DFT results

perovskite CaTiO3 with 1 Mg for Ti and 1 O vacancy in 8 formula units, lowest arrangement found, stress-free, space group P1, pseudocubic axes a ≤ b ≤ c
functional: DFT (PBEsol)
remark: not checked against measurements; the cell is polar, so this may be a frozen ferroelectric's response; includes local shifts around the defects
P_ionic from formal oxidation states: 6.5 μC/cm2

perovskite SrTiO3 with 1 Ba for Sr in 4 formula units, (110) film at 0% biaxial strain, space group Pm, pseudocubic axes a ≤ b
functional: DFT (PBEsol)
remark: not checked against measurements; for one orientation of the dopants; the cell is polar, so this may be a frozen ferroelectric's response; omits the quantum motion that keeps real SrTiO3 non-polar; includes local shifts around the defects
P_ionic from formal oxidation states: 16.5 μC/cm2

(Ta, N) co-substituted perovskite SrTiO3 (1 Ta on Ti sites and 1 N on O sites per 8 formula units), most favorable arrangement found, cell and ions relaxed, space group P1, referred to pseudo-cubic axes a ≤ b ≤ c
functional: DFT (PBEsol)
remark: not checked against measurements; the cell is polar, so this may be a frozen ferroelectric's response; omits the quantum motion that keeps real SrTiO3 non-polar; includes local shifts around the defects
P_ionic from formal oxidation states: 13.3 μC/cm2

perovskite (SrTiO3)_8 cell with Y occupying 2 of the Sr positions and 1 more left vacant, lowest arrangement found, stress-free, space group Pmm2, pseudocubic axes a ≤ b ≤ c
functional: DFT (PBEsol)
remark: not checked against measurements; the cell is polar, so this may be a frozen ferroelectric's response; omits the quantum motion that keeps real SrTiO3 non-polar; includes local shifts around the defects
P_ionic from formal oxidation states: 42.7 μC/cm2

superlattice of alternating rutile TiO2 and HfO2 layers in the (110) orientation, period of 3 + 1 cation planes, relaxed to zero stress, space group Pm, axes a ≤ b referred to the ideal rutile cell
functional: DFT (PBEsol)
remark: not checked against measurements; the rutile cell can't hold a distortion that may lower it; the cell is polar, so this may be a frozen ferroelectric's response; undoped rutile TiO2 comes out much too soft
P_ionic from formal oxidation states: 8.2 μC/cm2

8-formula-unit BaTiO3 perovskite supercell with 1 Si substituted for Ti, space group R3m, zero stress, pseudocubic axes with a ≤ b ≤ c
functional: DFT-LDA
remark: not checked against measurements; functionals give different space groups; the cell is polar, so this may be a frozen ferroelectric's response; includes local shifts around the defects
P_ionic from formal oxidation states: 14.6 μC/cm2

rutile-type TiO2 with 1 substitutional Bi on the Ti sublattice and 1 interstitial H per 8-formula-unit cell, lowest-energy configuration found, relaxed to zero stress, space group P1, parent rutile axes with a ≤ b
functional: r²SCAN+rVV10
remark: not checked against measurements; the cell is polar, so this may be a frozen ferroelectric's response; undoped rutile TiO2 comes out much too soft; includes local shifts around the defects
P_ionic from formal oxidation states: 17.9 μC/cm2

BaTiO3 with the perovskite structure, (111) film clamped to the lattice of SrRuO3, space group R3m, pseudocubic axes a ≤ b ≤ c
functional: DFT-LDA
remark: not checked against measurements; the cell is polar, so this may be a frozen ferroelectric's response
P_ionic from formal oxidation states: 11.4 μC/cm2

perovskite BaTiO3 with 6 Ca for Ba in 8 formula units, one quasi-random cell, stress-free, space group P42mc, pseudocubic axes a ≤ b ≤ c
functional: r²SCAN+rVV10
remark: not checked against measurements; the perovskite cell's tilts and polarity may come from its cation order; the cell is polar, so this may be a frozen ferroelectric's response; includes local shifts around the defects
P_ionic from formal oxidation states: 29.6 μC/cm2

(La, Al) co-substituted perovskite SrTiO3 (1 La on Sr sites and 1 Al on Ti sites per 4 formula units), lowest arrangement found, (111) film at +2% biaxial strain, space group P1, pseudocubic axes a ≤ b ≤ c
functional: r²SCAN+rVV10
remark: not checked against measurements; functionals disagree on how polar it is; for one orientation of the dopants; the cell is polar, so this may be a frozen ferroelectric's response; omits the quantum motion that keeps real SrTiO3 non-polar; includes local shifts around the defects
P_ionic from formal oxidation states: 6.6 μC/cm2

TiO2 (rutile phase, 8-f.u. supercell, 1 Ti replaced with Zr), -2% biaxially strained (001) layer, C2/m symmetry, axes in the ideal rutile setting, a ≤ b
functional: r²SCAN+rVV10
remark: not checked against measurements; functionals disagree on whether it's polar; undoped rutile TiO2 comes out much too soft; includes local shifts around the defects
P_ionic from formal oxidation states: 0.0 μC/cm2

rutile TiO2 with 1 Be for Ti and 1 O vacancy in 16 formula units, lowest arrangement found, stress-free, space group P1, the ideal rutile cell's axes a ≤ b
functional: DFT (PBEsol)
remark: not checked against measurements; the rutile cell is partly reconstructed; the rutile cell can't hold a distortion that may lower it; the cell is polar, so this may be a frozen ferroelectric's response; undoped rutile TiO2 comes out much too soft; includes local shifts around the defects
P_ionic from formal oxidation states: 12.9 μC/cm2